Simulation summary

DFT-PBE gives ZrTiSi2 (Pmn21) (-0.8% biaxial strain in the (001) plane) a maximum first-shell Zr–neighbour separation r_max of 2.941 Å and a strain component in the direction normal to (001) of 0.411 %.